With LAK on r2SCAN geometries, we obtain for a Zn atom (bonded to 5 O; to 4 O without the defect; 3.72 Å from the defect) at interstitial H (charge +1; as a hydroxyl; nearest metals Zn at 2.4 Å, Ga at 2.4 Å, Zn at 2.6 Å, In at 2.7 Å and Ga at 2.8 Å) in a-In–Ga–Zn–O with cation ratio In:Ga:Zn = 1:1:4 (remark: such values missed their lab check; a learned potential made the glass; includes a lasting rearrangement of the glass) a ⁶⁷Zn NQCC (C_Q) of 7.8 MHz. With PBEsol on HSE06 geometries, we obtain for the Mg–Mo complex (Mg_In–Mo_In) in c-In₂O₃ (charge +1, spin 1/2, on the In site with 6 O at a mean 2.18 Å and the In site with 6 O at a mean 2.19 Å, about C1 symmetry, nucleus: Mo with 6 O at 1.81 to 2.20 Å, part of the defect and with the most spin) (remark: transition-metal guests' couplings missed their lab check; the orbital term is left out, and may be large) a ⁹⁵Mo Fermi-contact hyperfine constant of 47.3 MHz and an anisotropic ⁹⁵Mo hyperfine constant b (A∥ = a + 2b) of 28.2 MHz. With transition-state theory on rev-vdW-DF2//r2SCAN+rVV10, we obtain for the ligand transfer F* + SOCl2 → Cl* + SOFCl, which hands Cl to a top Mg atom (originally bonded to 5 F) on MgF₂(110) facet (surface unit cell of 1.58 nm²) (remark: r2SCAN+rVV10 missed its lab check on barriers; a lower path may exist; the products lie above the transition state) a common logarithm of the reaction frequency per free site in s⁻¹ at 150 °C, gas supplied at 1 Torr of -1.9, a common logarithm of the reaction frequency per free site in s⁻¹ at 250 °C, gas supplied at 1 Torr of -1.4, a common logarithm of the reaction frequency per free site in s⁻¹ at 350 °C, gas supplied at 1 Torr of -1.0, a log10 of the first-order rate constant in s⁻¹ for reaction of the adsorbed reactant at 150 °C of 0.2, a log10 of the first-order rate constant in s⁻¹ for reaction of the adsorbed reactant at 250 °C of 2.6 and a log10 of the first-order rate constant in s⁻¹ for reaction of the adsorbed reactant at 350 °C of 4.3. With harmonic transition-state theory on r2SCAN+rVV10//rev-vdW-DF2, we obtain for the reaction CH2CHCH* → CHCHCH* + H* on Al/Cu-terminated θ-CuAl2(101) (remark: the same calculation in rev-vdW-DF2 missed its lab check on barriers; the surface itself rearranges) a log10 of the forward rate constant in s⁻¹ at 200 °C of 2.7, a log10 of the forward rate constant in s⁻¹ at 300 °C of 4.6, a log10 of the forward rate constant in s⁻¹ at 400 °C of 5.9 and a log10 of the reverse rate coefficient in s⁻¹ per surface site at 300 °C, for unit coverages of the reacting species of 5.6. Calculations on interstitial H near the interface of amorphous Al2O3 on SnO(001) (0.0 Å into SnO from interface 1, bonded to 1 O in charge state +1 and to 1 Sn in charge state -1) with HISS (remark: one site in one model; shallow levels aren't counted; its depth differs with its charge) yield a defect charge q stable over the whole SnO bandgap of 1 e. Calculations on the S–Zr complex (S_N–Zr_Al) in AlN (charge 0, spin 1, about C3v symmetry, nucleus: S with 3 Al at 2.19 Å and 1 Zr at 2.43 Å, part of the defect, 2.43 Å from the atom with the most spin) with DD-PBE0 on HSE06 geometries (remark: the isotropic part lacks core polarization) yield an isotropic ³³S hyperfine constant of -11.1 MHz and a dipolar part T of the ³³S hyperfine tensor (A∥ = A_iso + 2T) of -0.58 MHz. Calculations on potassium-doped Hf₀.₅Zr₀.₅O₂, monoclinic P21/c polymorph, 6.25% cation-site substitution, 4.69% of O sites vacant as compensation (cell and ions relaxed to zero stress, single Hf₁₅Zr₁₅K₂O₆₁ SQS cell) with HSE yield a mean static relative permittivity at constant strain of 17.9, a smallest eigenvalue of the static εr tensor at zero strain change of 15.6, an intermediate principal value of the clamped static dielectric tensor of 18.9 and a largest principal low-frequency dielectric constant, clamped (fixed strain) of 19.1. With LAK on r2SCAN geometries, we obtain for an O atom (bonded to 3 Ga; 2.24 Å from the defect) at an O vacancy holding one H (charge +1; as H on metal; the missing O was bonded to 1 In and 2 Ga; nearest metals Ga at 1.6 Å, In at 2.5 Å, Ga at 2.8 Å, Ga at 2.8 Å and In at 3.2 Å) in a-In–Ga–Zn–O with cation ratio In:Ga:Zn = 2:3:1 (remark: such values missed their lab check; a learned potential made the glass; includes a lasting rearrangement of the glass) a ¹⁷O quadrupole coupling constant (C_Q) of 4.89 MHz. Calculations on inward diffusive transport of S at the mixed Al–Rh termination of RhAl(110) (1.3 S nm⁻², incorporation from the most stable surface site into the most stable subsurface site (2.15–4.3 Å deep)) with BEEF-vdW + harmonic transition-state theory on rescaled rev-vdW-DF2 geometries and vibrations (remark: not checked against measurements; the saddle leads to a state with a displaced host atom) yield a log10 k (k in s⁻¹) at 200 °C of -54.2, a log10 k (k in s⁻¹) at 300 °C of -42.6 and a log10 k (k in s⁻¹) at 400 °C of -34.4. Calculations on an interstitial Ni atom in alpha-Al₂O₃ (charge +3, spin 1/2, about Ci symmetry, nucleus: Ni with 6 O at 1.85 to 1.98 Å and 2 Al at 2.27 to 2.28 Å, part of the defect and with the most spin) with HSE (remark: transition-metal guests' couplings missed their lab check; much of the isotropic part may be the PAW potential's error; the orbital term is left out, and may be large) yield a Fermi contact term for ⁶¹Ni of 59.2 MHz. Calculations on a Ga atom (bonded to 4 O; 3.40 Å from the defect) at an O vacancy holding one H (charge -1; as H on metal; the missing O was bonded to 2 Ga and 1 Zn; nearest metals Zn at 1.8 Å, Ga at 1.9 Å, Ga at 2.1 Å, Zn at 2.7 Å and Ga at 3.4 Å) in a-GaZnO (Ga:Zn = 1:2) with r²SCAN (remark: not checked against measurements; a learned potential made the glass; metals trap two of the electrons, and in HSE06 such forms are almost never as stable as charge +1; without the cell's charged background, about 0.2 eV higher per unit of positive charge; with the core hole its sign may differ) yield an initial-state contribution to the Ga 1s binding energy shift from the average over Ga atoms in the defect-free film of 0.17 eV and an initial-state Ga 1s core-level binding energy shift relative to the same atom in the defect-free structure of -0.18 eV. Calculations on an O vacancy holding one H (charge -1; with two electrons trapped on metals) in amorphous In-Zn oxide (In:Zn = 2:1) with r²SCAN (remark: not checked against measurements; a learned potential made the glass; without the cell's charged background, about 0.2 eV higher per unit of positive charge; with the core hole its sign may differ; most sites may ionize in a larger cell; some sites aren't minima in HSE06; some sites include a lasting rearrangement of the glass; most sites are probably less stable than at charge +1) yield an initial-state O 1s binding energy shift (averaged over O atoms within 4 Å of the defect, relative to the same atoms in the defect-free structure, mean of 22 sites) of -0.01 eV, an initial-state ΔEB(O 1s) (mean for the defect's O neighbors within 4 Å, referenced to the same atoms in the defect-free cell, lowest of 22 sites) of -0.22 eV and an initial-state O 1s binding energy shift (averaged over O atoms within 4 Å of the defect, relative to the same atoms in the defect-free structure, maximum of 22 sites) of 0.13 eV. Calculations on a K-for-Ga substitution in GaN (spin state with total moment 1 μB for defect charge +1 and 2 μB for defect charge 0) with HISS (remark: the spin is unsure; may be a broken-symmetry spin state; the carrier's state changes on the way, so the curve is extrapolated; from an extrapolated curve; such barriers missed their lab check, and real ones can be far lower) yield a classical e⁻ capture barrier (CCD curve crossing, q_initial = +1) of 1.44 eV. Calculations on a Pca2_1 HfO₂ (001) slab in vacuum (2 cation layers) (P ∥ c, 2 H₂O(ads) per face, 26 Å² cell) with HSE06 on r2SCAN+rVV10 geometries (remark: not checked against measurements; it may have no barrier to the lower form; sensitive to the arrangement of H; only metastable) yield a vacuum level offset ΔE_vac (positive polar face minus negative polar face) of -0.43 eV. Calculations on monolayer PtSe2 on a polar monolayer of α-In2Se3-type Al2Se3 (1×1 on 1×1 cells, the polar layer strained to fit, the polar layer's dipole away from PtSe2, which lies on its sixfold side) with r2SCAN+rVV10 (remark: not checked against measurements) yield an interlayer binding energy Eb of 17.03 meV/Å^2, an interlayer separation measured between the facing planes of atoms of 3.210 Å, an electrostatic potential jump across the slab, top minus bottom vacuum of -2.155 V and a Δne (polar layer → PtSe₂) of 4.88 ×10¹² cm⁻². With r²SCAN, we obtain for an O atom (bonded to 1 In, 1 Ga and 1 Zn; 3.07 Å from the defect) at interstitial H (charge +1; as a hydroxyl; nearest metals Zn at 2.5 Å, Zn at 2.5 Å, In at 2.6 Å, In at 2.7 Å and In at 2.8 Å) in a-In–Ga–Zn–O with cation ratio In:Ga:Zn = 1:3:2 (remark: not checked against measurements; a learned potential made the glass; without the cell's charged background, about 0.2 eV higher per unit of positive charge; with the core hole its sign may differ) an initial-state contribution to the O 1s binding energy shift from the average over O atoms in the defect-free film of -0.20 eV and an initial-state O 1s core-level binding energy shift relative to the same atom in the defect-free structure of 0.11 eV.